Calculated properties

Calculations on rhombohedral perovskite cesium germanium triiodide ((11-20) in-plane biaxial strain of -1%) with optB86b-vdW yield a conduction-band effective mass of 0.20 m0.
With PBE+D3(BJ), we obtain for an ultrathin sheet of In8Te2Se5S (uniaxially strained in-plane by +3%, normal to a shortest lattice vector, remaining dimensions unchanged) a conduction-band effective mass of 0.17 m0.
With r2SCAN, we obtain for TiGeO4 [R-3m] a conduction-band effective mass of 3.39 m0.
Calculations on hexagonal AlBN2 [P-6m2, No. 187] with rVV10 yield a conduction-band effective mass of 0.84 m0.
Calculations on InGa3Al2N6 [P3m1] (+2% biaxial strain in the (11-20) plane, other dimensions held) with PBEsol yield a conduction-band effective mass of 0.17 m0.
With PBE+D3(BJ), we obtain for monoclinic Hf3ZrS8 [P2/m, No. 10] (remark: doubtful) a conduction-band effective mass of 0.56 m0.
With PBE, we obtain for 4H-silicon carbide ((11-20) in-plane biaxial strain of -1%) a conduction-band effective mass of 0.35 m0. Measurements on unstrained SiC (4H, P63mc) find an electron mass of 0.36 m_e (300 K).
Calculations on ZnTlGaO4 [R3m] (at 4.5 GPa) with WC yield a conduction-band effective mass of 0.14 m0.
With r2SCAN, we obtain for trigonal Na3ClI2 [P-3m1, No. 164] a conduction-band effective mass of 0.35 m0.
Calculations on trirutile-type magnesium tantalate (at a pressure of 12 GPa) with revPBE yield a conduction-band effective mass of 1.32 m0.
Calculations on vacancy-ordered double perovskite cesium chloroplatinate [Fm-3m, No. 225] ((001) in-plane biaxial strain of -1.5%) with PBEsol yield a conduction-band effective mass of 0.79 m0.
With PBE, we obtain for 10H-zinc sulphide a conduction-band effective mass of 0.17 m0. In the lab, ZnS (phase not stated) shows an electron mass of 0.28 m_e (at Γ).
With LDA, we obtain for tetragonal MgSnO2 [P4mm, No. 99] a conduction-band effective mass of 0.58 m0.
With PBE, we obtain for monoclinic YGaAlN3 [P21, No. 4] a conduction-band effective mass of 0.69 m0.
With vdW-DF-C09, we obtain for cubic perovskite PbSnO3 [Pm-3m] a conduction-band effective mass of 0.20 m0.
Calculations on La2Si2O7 [P21/m] with r²SCAN+D3(BJ)-ATM yield a conduction-band effective mass of 0.86 m0.
Calculations on Cs3Bi [Fm-3m] (on the lattice of Cs3Sb) with PBE yield a conduction-band effective mass of 0.12 m0.
With WC, we obtain for trigonal MgZn3O4 [P3m1, No. 156] ([1-100] axis strained by +1.6%, remaining dimensions unchanged) a conduction-band effective mass of 0.21 m0.
Calculations on Y6ScGaN8 [C2/m] with PBE (remark: doubtful: the gap is so narrow that the bands may be inverted) yield a conduction-band effective mass of 0.20 m0.
With PBEsol+D3, we obtain for rhombohedral NaLuS2 (sodium lutetium sulfide) [R-3m, No. 166] (+1.2% [1-100]/[11-20] shear strain) (remark: doubtful) a conduction-band effective mass of 0.45 m0.
With PBE, we obtain for rhombohedral MgZnSe2 [R-3m, No. 166] a conduction-band effective mass of 0.21 m0.
Calculations on a sheet of ScTeCl (+2% uniaxial strain along a shortest lattice vector) with LDA yield a conduction-band effective mass of 0.87 m0.
Calculations on tetragonal PTO [P4mm, No. 99] with LDA (remark: doubtful) yield a conduction-band effective mass of 0.71 m0.
With PBEsol, we obtain for monoclinic GeSi2O6 [C2, No. 5] ((001) in-plane biaxial strain of +1%) a conduction-band effective mass of 0.52 m0.